Calculated properties

0.25 ML O(hcp)/Ru(0001)-(2×2), Se atom (bonded to 2 H, and to Ru of the surface) of intact adsorbed H2Se, coverage = 0.99/nm2 by PBEsol ΔSCF on r2SCAN+rVV10 geometries (remark: its lab check passed, but had no case like this; its calibration, in a metal, may not carry over; at best metastable, as a reacted form is lower) -> EB(Se 3d5/2) (EF = 0, calibrated to one experimental line) 55.70 eV
gaseous diethylselenium (SeEt2), Se atom (bonded to 2 C), molecule in vacuo by r2SCAN ΔSCF on r2SCAN+rVV10 geometries (remark: its lab check passed, but lacked some of these elements; its calibration, in a metal, may not carry over) -> Se 3d5/2 BE (vs. E_vac, one-point calibration to experiment) 60.76 eV
clean (110)-oriented NiAl surface, Se atom (bonded to 2 H, and to Ni of the surface) of intact adsorbed H2Se, coverage = 1.08/nm2 by PBEsol ΔSCF on r2SCAN+rVV10 geometries (remark: its lab check passed, but had no case like this; its calibration, in a metal, may not carry over; at best metastable, as a reacted form is lower) -> EB(Se 3d5/2) (EF = 0, calibrated to one experimental line) 55.92 eV
uncovered (111) face of rhodium, Se atom (bonded to 3 Rh of the surface) of reacted H2Se (split into Se (on Rh) and 2 × H (on Rh)), coverage = 1.01/nm2 by r2SCAN ΔSCF on r2SCAN+rVV10 geometries (remark: its lab check passed, but had no case like this; its calibration, in a metal, may not carry over; other products may be lower) -> EB(Se 3d5/2) (EF = 0, calibrated to one experimental line) 54.03 eV
bare Si(100), with buckled dimers (p(2×2)), Se atom (in HSe; bonded to H, and to Si of the surface) of reacted H2Se (split into HSe (on Si) and H (on Si)), coverage 0.85 per nm² by HSE06 ΔSCF on r2SCAN+rVV10 geometries (remark: its lab check passed, but had no case like this; its calibration, in a metal, may not carry over; other products may be lower) -> Se 3d5/2 core-level binding energy (CLBE, from the surface's pre-adsorption vacuum level, aligned to one measured peak) 59.53 eV
CoSi2(111) without adsorbates, its outer trilayer consisting of one Co plane between two Si planes, Se atom (bonded to 2 H, and to Co of the surface) of intact adsorbed H2Se, coverage = 0.91/nm2 by RPBE ΔSCF on r2SCAN+rVV10 geometries (remark: its lab check passed, but had no case like this; its calibration, in a metal, may not carry over; at best metastable, as a reacted form is lower) -> EB(Se 3d5/2) (EF = 0, calibrated to one experimental line) 55.93 eV